{"formula": "monoclinic HfO2", "sg": "P21/c", "case": "Ba on Hf's site next to interstitial Cu, charge +1, spin 1, about C1 symmetry, nucleus: Cu with 4 O at 1.90 to 1.93 Å and 2 Hf at 2.55 to 2.56 Å, part of the defect and with the most spin", "xc": "HSE06 hybrid DFT", "remark": "transition-metal guests' couplings missed their lab check; the orbital term is left out, and may be large", "axial hyperfine parameter b of copper-63 (A∥ = a_iso + 2b) [MHz]": -128}